DFT results

* FeAl2O4 (iron aluminum oxide) (space group Fd-3m), Bi substitutional on Fe (BiFe), 1 in 4: GGA-PBEsol net magnetic moment of the simulation cell (spin only) 3.459 μB, largest local spin magnetic moment μ_spin 2.945 μB